Computed values

1. an N vacancy near the interface of Al2O3 on GaN(0001), 3.5 Å into the GaN from interface 2, the N face, (000-1), of GaN against Al2O3, at a site bonded to 4 Ga: r²SCAN (remark: one site in one model; one charge is only metastable; the same calculation in HSE06 missed its lab check) ε(+1/0) − E_VBM, GaN 2.42 eV, ε(+1/-1) − E_VBM, GaN 2.45 eV, ε(0/-1) − E_VBM, GaN 2.49 eV
2. vacant O site near the interface of SiO2 on both polar faces of GaN, interface 2, GaN (000-1) (N face)/amorphous SiO2, d = 2.7 Å into the SiO2, site bonded to 2 Si atoms: HSE06 (remark: one site in one model; a metastable level; this method missed its lab check) ε(+1/0) − E_VBM, GaN 2.50 eV, Ec − E(+1/0), GaN 0.71 eV, thermodynamic charge-state transition energy (+1/0) measured from the valence band top of amorphous SiO2 3.54 eV, depth of the (+1/0) defect level below the conduction band edge of amorphous SiO2 3.93 eV